{"formula": "LaCoGeN", "sg": "P4/nmm", "case": "(100) surface, 5.7 Å film", "xc": "HISS", "maximum spin magnetic moment on a single atom [μB]": 1.920}
{"formula": "Hf₂TaS₃Se₃", "sg": "R3, #146", "xc": "rVV10", "min. optical phonon freq. at Γ (imag. as negative) [cm-1]": 57.51}
{"formula": "TiBi₄(001) slab", "sg": "C2/c, #15", "case": "film thickness 4.5 Å", "xc": "DFT (r2SCAN)", "mean density of states in a window of roughly ±0.2 eV centred on EF [states/eV per atom]": 0.522}
{"formula": "CrNi₅", "sg": "P-62m, #189", "xc": "DFT-PBEsol", "mean atomic volume [Å³/atom]": 10.4}
{"formula": "SrZnGa₂(010) slab", "sg": "Cmcm, #63", "case": "film thickness 10.6 Å", "xc": "DFT (r2SCAN)", "mean nearest-neighbor separation [Å]": 2.743, "distance between the top and bottom atomic planes of the slab [Å]": 9.410, "minimum atomic pair distance r_min [Å]": 2.502}
{"formula": "ThRuSi₃", "sg": "I4mm, #107", "xc": "PET-OMat-S (machine-learned potential)", "mean atomic volume [Å³/atom]": 17.8}
{"formula": "Nb₂Pd₉Zn", "sg": "P4/mmm, #123", "case": "neutral vacancy on the Pd sublattice (site 2 of 4), 24-atom cell, chemical potentials of the pure elements", "xc": "DFT (r2SCAN)", "E_f [eV]": 2.24}
{"formula": "ordered CaSn₀.₅Si₀.₅O₃", "sg": "C2/m, #12", "xc": "mBEEF", "calculated bandgap energy [eV]": 3.77}